harmonic transition-state theory on optB88-vdW//rev-vdW-DF2 run on MoOF4* dissociation to MoOF3* + F* on CO/Mo(110) with 10.7 CO species/nm², surface cell area 1.12 nm² (remark: the same calculation in rev-vdW-DF2 missed its lab check on clean surfaces' barriers; any barrier to entering the layer is left out; may be too fast, as any rise to the separated fragments isn't counted) finished: decadic logarithm of the reactive sticking coefficient at 300 °C in the absence of blocking by the layer = -0.2
harmonic transition-state theory on RPBE//rev-vdW-DF2 run on HCHO* → CH2* + O* on Ru(0001) precovered with 1.3 hfac nm⁻², 1.59 nm² cell, hfac: hexafluoroacetylacetonate (remark: any barrier to entering the layer is left out) finished: decadic logarithm of the reactive sticking coefficient at 300 °C in the absence of blocking by the layer = -7.2
harmonic transition-state theory on rev-vdW-DF2 run on the reaction Rh(EtCp)(CO)2* → Rh(EtCp)(CO)* + CO* on Rh(111) precovered with 7.6 CO per nm², 1.57 nm² cell (remark: this method missed its lab check on clean surfaces' barriers; any barrier to entering the layer is left out; may be too fast, as any rise to the separated fragments isn't counted) finished: decadic logarithm of the reactive sticking coefficient at 300 °C in the absence of blocking by the layer = 0.0
harmonic transition-state theory on optB88-vdW//rev-vdW-DF2 run on reaction Ir(C2H4)2(Cp)* → Ir(C2H4)(Cp)* + C2H4* on Ir(211) precovered with 5.5 H per nm², surface cell area 1.82 nm² (remark: the same calculation in rev-vdW-DF2 missed its lab check on clean surfaces' barriers; may be too fast, as any rise to the separated fragments isn't counted) finished: decadic logarithm of the reactive sticking coefficient at 300 °C in the absence of blocking by the layer = 0.0